{"compound": "Si2H6* + Br* → SiH3SiH2* + HBr* on Si-terminated tetragonal MoSi2(112) at a precoverage of 6.5 Br/nm²", "system": "in-plane cell area 1.24 nm²", "method": "harmonic transition-state theory on r²SCAN+rVV10//rev-vdW-DF2", "remark": "the same calculation in rev-vdW-DF2 missed its lab check on clean surfaces' barriers; the surface itself rearranges; the layer rearranges into a higher form than its reference, and a lower one may exist; the layer has a lower arrangement that the search missed; the barrier may be too high, as the path starts above the reactants' lowest state", "log10(k_rev/s⁻¹) at 300 °C, per site at unit coverages": 2.2}